First-principles data

According to PBEsol on HSE06 geometries, Ge on Al's site next to Ti on Al's site in wurtzite AlN (P63mc) (charge +1, spin 1/2, about Cs symmetry, nucleus: Al with 4 N at 1.85 to 1.94 Å, 3.19 Å from the atom with the most spin, mean of 2 alike) (remark: the isotropic part lacks core polarization) has a ²⁷Al isotropic hyperfine coupling constant of 7.03 MHz and a ²⁷Al anisotropic hyperfine constant b (A∥ = a + 2b) of 0.64 MHz. At the HSE06 level, a Rh substitutional on Al in sapphire (Al2O3) (charge +1, spin 1/2, about C1 symmetry, nucleus: Al with 6 O at 1.82 to 2.05 Å, 2.7 Å from the atom with the most spin) (remark: the isotropic part lacks core polarization) shows a ²⁷Al isotropic hyperfine coupling constant of 6.50 MHz and a ²⁷Al anisotropic hyperfine constant b (A∥ = a + 2b) of 1.33 MHz.